## monoclinic C₂Si₂Ta₃V [Pm]
r2SCAN+D3(BJ) results
enthalpy of formation: -0.51 eV per atom

## orthorhombic AgBPt₂ [Cmmm]
HSE12s results
near-Fermi-level density of states (DOS, window half-width ≈ 0.4 eV): 0.253 states/eV per atom

## tetragonal CdS [P4₂/mnm], under uniaxial strain of -2.4% in the [110] direction
GW (G0W0 from HSE06) results
calculated E_gap: 2.54 eV
experiment: unstrained CdS (wurtzite, P63mc): band gap = 2.5 eV

## ZnSb2Te [R3m]
r2SCAN+D3(BJ) results
remark: doubtful: the gap is so narrow that the bands may be crossed or inverted
calculated lowest direct band-gap energy E_dir: 0.408 eV

## monoclinic AgCo₂Zr₂ [C2/m]
LDA results
magnetic moment: 0.12 μ_B/atom

## monoclinic S₃Sc₂ [C2/c]
r²SCAN results
volume per atom: 21.3 Å3/atom

## monoclinic HfPt₃S₃Se₅ [Pm]
r2SCAN+D3(BJ) results
volume per atom: 21.7 Å3/atom

## tetragonal CuRh₄Ti₅ [P4/mmm]
r²SCAN results
enthalpy of formation: -0.65 eV per atom

## tetragonal CoInPt₂ [P4/mmm]
PBEsol+DMFT results
long-time d-shell moment in the paramagnet (maximum over sites): 1.864 μB
highest instantaneous on-site magnetic moment of the d electrons: 1.976 μB

## Mg2Y2LuIn [P-3m1]
rev-vdW-DF2 results
near-Fermi-level density of states (DOS, window half-width ≈ 0.2 eV): 0.839 states/eV per atom

## LiC2HO2 [P-1]
HSE06 results
remark: doubtful: the step to a band edge, which was taken from another method's bands, may not hold here
calculated lowest direct band-gap energy E_dir: 4.680 eV

## trigonal Be₂S₅SeZn₄ [P3m1]
MACE-MPA-0 (machine-learned potential) results
shear modulus (VRH average): 35.27 GPa
isotropic Young's modulus in the Voigt–Reuss–Hill (VRH) scheme: 91.19 GPa
c11: 119.2 GPa
c12: 52.45 GPa
c13: 40.21 GPa
c33: 158.7 GPa